Computed values

## MoGe (Pm-3m, #221)
LDA results
remark: without LO-TO splitting
highest zone-center phonon: 206 cm-1

## La4Sc2O9 (P-3m1, #164)
GGA-PBEsol results
electron effective mass: 1.91 m_e

## SrPbMgO2ICl (Cm, #8)
MACE-MPA-0 (machine-learned potential) results
formation energy: -2.02 eV/atom

## Ca2VO3 (Immm), +1.6% uniaxial strain along [010], other dimensions held
HLE16 results
computed band gap: 1.54 eV

## InAlSb2 (P-4m2, #115), +1.6% biaxial strain in the (001) plane, other dimensions held
HSE results
lowest optical phonon at the zone centre (negative if imaginary): 43.29 cm⁻¹

## Ca2Pt2Sn (Immm, #71)
TPSS results
density of states within about 0.2 eV of the Fermi level: 0.508 states/eV per atom

## ScAlN2 (P4/mmm, #123)
GGA-PBEsol results
lowest optical phonon at the zone centre (negative if imaginary): 191.9 cm⁻¹

## ZrSi2C3 (Imm2, #44), +3% uniaxial strain along [010], other dimensions held
HSE results
computed smallest direct gap: 1.154 eV
energy relative to the unstrained cell: 11.63 meV/atom
uniaxial stress, positive in tension: 10.03 GPa

## TiPtAuLi (I-4m2, #119), on the lattice of TiPtAuCu
r²SCAN results
resistivity at 300 K: 30.5 μΩ cm

## ZrNb2W3 (P4/mmm)
PET-MAD-S 1.6 (machine-learned potential) results
volume: 17.6 Å³/atom

## zinc sulfide (P3m1, #156), +5.4% shear strain between [0001] and [1-100]
GGA-PBEsol results
static dielectric constant: 9.0
measured: unstrained ZnS (sphalerite, F-43m): static permittivity 7.9 (at radio frequency)

## Zr3SSe5 (P3m1, #156)
r2SCAN+D3(BJ) results
computed band gap: 0.66 eV